Calculated properties

## Ti3Ta [Imm2], (100) surface, 8.4 Å film
SOGGA results
DOS within ~0.2 eV of E_F: 1.559 states/eV per atom

## Zr₂InN, (112̄0)-oriented film, approximately 10 Å thick, indexed in the ordered unit cell, with Al on the outermost In sites
HSE06 results
DOS within ~0.2 eV of E_F: 0.349 states/eV per atom

## wurtzite CdS [No. 186], Ni_Cd defect, site fraction 1/18
r2SCAN results
lattice parameter a: 4.140 Å
c: 6.712 Å
average distance from the impurity site to the 4 nearest atoms: 2.306 Å
per-atom volume change ΔV/V_0: -1.925 %

## ScAgGa [No. 157], Cu_Ag defect (next to 3 Ga and 6 Sc), site fraction 1/9
PBEsol results
substitution energy E_sub: -0.11 eV

## VPdNi4 [F-43m], neutral N interstitial, 24-atom cell
r2SCAN results
DOS within ~0.4 eV of E_F: 0.960 states/eV per atom

## ZrPd₅Zn₄ [No. 123]
HSEsol results
calculated energy gap: 0.00 eV

## In₃Ga₂P₂As₃ [No. 8]
LDA results
calculated electronic gap between occupied and empty levels: 0.000 eV

## YScSb₂ [No. 164], neutral V_Sc defect, cell size N_atoms = 36
LDA results
DOS within ~0.4 eV of E_F: 0.365 states/eV per atom

## ordered Rb₀.₂K₀.₈F [No. 12], (010)-oriented surface, 7.6 Å slab
HSE06 results
conduction band minimum below the vacuum level: 0.65 eV

## Sc₅S₂ [No. 15]
PBEsol results
cell volume per atom: 19.4 Å³/atom

## Zr8Sn [I4/mmm]
r2SCAN results
lattice parameter a: 9.732 Å
c: 4.356 Å
density ρ: 6.830 g/cm^3
mean nearest-neighbour (NN) spacing: 3.152 Å
shortest nearest-neighbor distance: 3.147 Å

## AgCu₂AsSe₄ [No. 42]
PBEsol results
DOS within ~0.4 eV of E_F: 0.319 states/eV per atom

## SbPS₄ [No. 20]
PBEsol results
hole conductivity effective mass (directional harmonic mean): 0.818 m_0

## In2Se5 [Cc]
HSE06+D3 results
mean nearest-neighbour (NN) distance of indium for a coordination number of 4: 2.624 Å

## Y₃GeC [No. 63]
r2SCAN results
DOS within ~0.4 eV of E_F: 0.668 states/eV per atom

## TiTaMnIr, (110)-oriented film, film thickness ~9 Å
SCAN+rVV10 results
DOS within ~0.2 eV of E_F: 0.611 states/eV per atom
spin polarization around the Fermi energy: -32.54 %